DFT results

We ran PBEsol on Co diffusion along the Σ11 (113)[1-10] symmetric tilt grain boundary in fcc Ir (remark: the same calculation in r2SCAN missed its lab check) and found that its Q ∥ [11̄0] (incl. any defect formation) is 3.08 eV, its Q ∥ [332̄] (incl. any defect formation) is 4.13 eV, its activation energy in the easiest direction minus the bulk value is -1.28 eV and its segregation-corrected activation energy difference, Qgb + E_seg − Q_bulk (easiest direction) is -1.39 eV. When Ti diffusion along the Σ7(321)[1̄11] STGB in fcc Rh is calculated with r²SCAN (remark: this method missed its lab check), the Q ∥ [1̄11] (incl. any defect formation) is 1.93 eV, the Q ∥ [14̄5] (incl. any defect formation) is 2.02 eV, the activation energy in the easiest direction minus the bulk value is -1.79 eV and the segregation-corrected activation energy difference, Qgb + E_seg − Q_bulk (easiest direction) is -1.82 eV.